## monoclinic Ag₂AlS₆Ti₂ (space group C2/m)
r2SCAN shifted to the HSE06 gap results
direct absorption coefficient at 589 nm: 20 per μm

## Li2CeBiSe4 (space group P2/m)
DFT (r2SCAN) results
avg. Bader charge (Li): 0.91 e
avg. Bader charge (Ce): 1.79 e
avg. Bader charge (Bi): 1.18 e
avg. Bader charge (Se): -1.20 e

## Pd₃B/InAlAs₂ (110) stack
DFT (r2SCAN) results
interfacial energy γ: 0.30 J/m²

## rhombohedral B₂BaO₇Sb₂ (space group R32), at 300 K
DFT (r2SCAN) results
upper cut-off frequency enclosing 90% of the integrated spectral thermal conductivity κ(ω) for 100 nm grains: 183 cm^-1

## tetragonal HfMn₂Pt₅ (space group I4/mmm)
r2SCAN with spin–orbit coupling results
local orbital moment on Hf for spin quantisation along the c axis: -0.012 Bohr magnetons
local orbital moment on Mn for spin quantisation along the c axis: 0.037 Bohr magnetons
hafnium orbital moment m_orb for S ∥ a: -0.014 Bohr magnetons
manganese orbital moment m_orb for S ∥ a: 0.030 Bohr magnetons

## triclinic BaLa₃O₁₂Ti₄ (space group P1)
r2SCAN+U results
average electron effective mass: 2.00 m_e

## orthorhombic Cu₃FePt₂ (space group Fddd)
r2SCAN with spin–orbit coupling results
magnetic anisotropy constant K: 0.82 MJ/m³
magneto-crystalline anisotropy energy E_MCA: 0.40 meV per magnetic atom
anisotropy field: 3.9 T
hardness parameter κ: 1.94
BH_max limit: 55 kJ/m³

## tetragonal BTO, O-site Cl (Cl_{O}), site 1b at 0.5 0.5 0.04
r2SCAN with HSE06 band edges results
remark: further charges may be stable; By its imaginary polar vibration the perfect crystal would distort at 0 K, and these numbers are for the undistorted form
(+/0) level relative to the valence band maximum: 3.31 eV
(+/0) level's depth below the conduction band minimum: 0.00 eV

## monoclinic CoCrNi₃ (space group P2₁/m)
r2SCAN with spin–orbit coupling results
magnetic anisotropy constant K: 0.029 MJ/m³
magneto-crystalline anisotropy energy E_MCA: 0.0025 meV per magnetic atom

## HfIrPtZn (space group I-4m2)
DFT (r2SCAN) results
electric field gradient Vzz at Hf: -7.13 ×10²¹ V/m²
magnitude of the Hf quadrupole coupling constant: 581 MHz
max. NQR freq. (Hf): 125 MHz
electric field gradient Vzz at Ir: 8.04 ×10²¹ V/m²
iridium electric field gradient (EFG) asymmetry parameter: 0.00

## monoclinic Cr₂Se₆Ta (space group C2/m)
r2SCAN with spin–orbit coupling results
orbital magnetic moment of chromium with spins along the b axis: 0.003 Bohr magnetons
orbital magnetic moment of tantalum with spins along the b axis: -0.005 Bohr magnetons
chromium orbital moment m_orb for the [0.46 0 1] spin direction: -0.001 Bohr magnetons
tantalum orbital moment m_orb for the [0.46 0 1] spin direction: -0.013 Bohr magnetons

## orthorhombic FeMgY (space group Cmcm)
r2SCAN with spin–orbit coupling results
magnetic anisotropy constant K: 0.21 MJ/m³
magneto-crystalline anisotropy energy E_MCA: 0.088 meV per magnetic atom

## orthorhombic IrRhRuTi (space group Pmmm)
DFT (r2SCAN) results
magnitude of the Ru quadrupole coupling constant: 5.97 MHz
max. NQR freq. (Ru): 1.72 MHz
electric field gradient Vzz at Ir: -6.42 ×10²¹ V/m²
iridium electric field gradient (EFG) asymmetry parameter: 0.86

## tetragonal AuBa₂GaRh (space group P4/nmm), 197Au Mössbauer resonance
DFT (r2SCAN) results
QS(Au): -0.24 mm/s
electric field gradient Vzz at Au: -2.24 ×10²¹ V/m²
gold electric field gradient (EFG) asymmetry parameter: 0.00

## monoclinic AsGeSe (space group C2/m), Se-site I (I_{Se})
hybrid DFT (HSE06) results
(+/0) level relative to the valence band maximum: 0.77 eV
(+/0) level's depth below the conduction band minimum: 0.31 eV
(0/−) level relative to the valence band maximum: 1.02 eV
(0/−) level's depth below the conduction band minimum: 0.06 eV

## monoclinic Ag₂In₂Se₆Si (space group Cc), valence-band holes
r2SCAN with spin–orbit coupling results
remark: The undoped crystal's own electrons and holes change the coefficient by 10 μV/K or more up to 10¹⁸ per cm³ at 900 K, and the second set's often at heavier doping and lower temperature too. Those values hang on the gap, and on giving electrons and holes the same relaxation time. r2SCAN usually makes a gap too narrow. HSE06 gives these bands a gap of 1.41 eV
(PF/τ)_max (300 K, abs(S) ≥ 100 μV/K): 6.3 ×10¹⁰ W/(m K² s)

## C15H18N2O5 (space group P-1)
r2SCAN+rVV10 shifted to the HSE06 gap results
Vd: 8.5

## monoclinic Bi₂CaO₄ (space group C2/c), valence-band holes
hybrid DFT (HSE06) results
S (900 K, doping 1e+18 cm⁻³): 786 μV/K
S (900 K, doping 1e+19 cm⁻³): 588 μV/K
S (900 K, doping 1e+20 cm⁻³): 390 μV/K
S (900 K, doping 1e+21 cm⁻³): 195 μV/K

## rhombohedral Au₂BPPd₆ (space group R-3), 197Au Mössbauer resonance
DFT (r2SCAN) results
QS(Au): -0.62 mm/s
electric field gradient Vzz at Au: -5.80 ×10²¹ V/m²
gold electric field gradient (EFG) asymmetry parameter: 0.00

## cubic Co₆MgSc₁₂ (space group Im-3)
DFT (r2SCAN) results
mean spins by Hirshfeld partitioning (Co): 0.66 μB

## Rh (110) contact to ML MoS₂
r2SCAN+rVV10 results
sheet-induced vacuum level shift: 0.416 eV

## Ca2InN2 (space group C2/m)
DFT (r2SCAN) results
formation energy: -0.7 eV per atom

## NbP (001) deposited on Pt₅Se₄ (001)
r2SCAN+rVV10 results
remark: the work of separation and contact potential missed their lab checks
work of separation: 1.43 J/m²
contact potential difference Φ(NbP) − Φ(Pt₅Se₄): -0.75 eV

## SrCaPt2Zn (space group Imm2)
DFT (r2SCAN) results
electric field gradient Vzz at Pt: -35.3 ×10²¹ V/m²
platinum electric field gradient (EFG) asymmetry parameter: 0.77

## orthorhombic CoCrNi₂ (space group Pmmn)
r2SCAN with spin–orbit coupling results
local orbital moment on Cr for spin quantisation along the c axis: 0.002 Bohr magnetons
local orbital moment on Ni for spin quantisation along the c axis: 0.016 Bohr magnetons
chromium orbital moment m_orb for S ∥ a: 0.003 Bohr magnetons
cobalt orbital moment m_orb for S ∥ a: 0.070 Bohr magnetons
nickel orbital moment m_orb for S ∥ a: 0.018 Bohr magnetons

## Mn2FeO4 (space group C2/c)
r2SCAN+U results
ratio of bulk to shear moduli (K/G): 2.89
longitudinal speed of sound: 7.00 km/s
vt: 3.41 km/s
average sound velocity: 3.83 km/s
Debye characteristic temperature: 510 K
κph,min: 1.5 W m-1 K-1

## GdGeSbO6 (space group P312)
r2SCAN with spin–orbit coupling results
magnetic anisotropy constant K: -0.024 MJ/m³
magneto-crystalline anisotropy energy E_MCA: -0.017 meV per magnetic atom

## monoclinic AuBa₈N₂ (space group C2/c)
r2SCAN+rVV10 results
net magnetization: 0.0 μB per atom

## non-crystalline O₀.₆₆₆₇Si₀.₃₃₃₃, Si-site Ni (Ni_{Si})
hybrid DFT (HSE06) results
remark: this method missed its lab check; a learned potential made the glass; HSE06 spreads holes too much in silica; often inside a band
SD of vertical charge transition level from E_VBM across defect sites (q: 0 → +1): 0.24 eV

## monoclinic Ba₃Ga₂Sb₄ (space group C2/m), electrons as charge carriers
HSE06 with spin–orbit coupling results
S (900 K, doping 1e+18 cm⁻³): 0 μV/K
S (900 K, doping 1e+19 cm⁻³): -1 μV/K
S (900 K, doping 1e+20 cm⁻³): -8 μV/K

## rhombohedral iron(III) sulfate, at 300 K
r2SCAN+U results
phononic part of the thermal conductivity: 1.8 W m-1 K-1
isotope-pure lattice thermal conductivity (LTC): 1.8 W m-1 K-1
κL at 100 nm grain size: 1.6 W m-1 K-1
phonon thermal diffusivity Dph: 0.88 mm²/s
heat-capacity-weighted anharmonic phonon linewidth as a percentage of frequency: 2.5

## half-Heusler FeTeTi
HSE06 with spin–orbit coupling results
thermoelectric power of the undoped crystal at 900 K with density-of-states scattering: 798 μV/K